Simulation summary

r2SCAN run on substitutional O on the N site at the Σ5 (310)/[001] STGB of rock-salt TiN, solute concentration at the boundary of 1 atom/0.57 nm² (remark: not checked against measurements) finished: Rice-Wang strengthening energy per solute atom (positive = strengthening, negative = embrittling), solute in its most stable site on either fracture surface = -0.09 eV, work of separation with solute minus that without, per area (solute at the most stable site of either fracture surface) = -0.03 J/m², surface binding energy of the solute with respect to a substitutional site in bulk TiN, most stable site on either fracture surface, negative for binding = -0.71 eV
PBEsol run on Ir at the Cu(111)/β-Si3N4(0001) coincidence interface, areal solute density 1/0.50 nm⁻², commensurate 9:1 surface cells, θ = 0°, ε(Si3N4) = -0.3%, -0.3% (remark: the same calculation in r2SCAN missed its lab check; an idealized interface, with no sites tried inside the Si3N4; the conductor would break within itself first; the fracture surfaces are metastable) finished: Rice-Wang ΔW_sep per solute, solute retained on the cleaved Cu surface (< 0 embrittling) = 0.37 eV